At the r²SCAN+rVV10 level, TiI4 adsorbed on bare monoclinic ZrO2(-111) (coverage 0.75 per nm², intact) (remark: at best metastable, as a reacted form is lower in r2SCAN+rVV10) shows a length of the shortest adsorbate-to-surface I-Zr bond of 3.17 angstrom, a length of the shortest adsorbate-to-surface Ti-O bond of 1.73 angstrom and a largest change in d(I–Ti) from the free to the adsorbed molecule of 0.376 angstrom.